With PBEsol on HSE06 bands+SOC, we obtain for ordered CdSe0.5Te0.5 (P-4m2, No. 115) a hole mobility at 300 K (in the basal plane) of 92.23 cm²/(V s), a hole mobility at 300 K (along c) of 57.96 cm²/(V s), a hole mobility at 300 K (along the stress) of 57.96 cm²/(V s) and a hole mobility at 300 K (across the stress, on average) of 92.23 cm²/(V s).

With PBEsol on HSE06 bands+SOC, we obtain for InGaN2 (I-42d) a hole mobility at 300 K (in the basal plane) of 66.68 cm²/(V s), a hole mobility at 300 K (along c) of 73.33 cm²/(V s), a hole mobility at 300 K (in the strained plane, on average) of 66.68 cm²/(V s) and a hole mobility at 300 K (normal to the strained plane) of 73.33 cm²/(V s).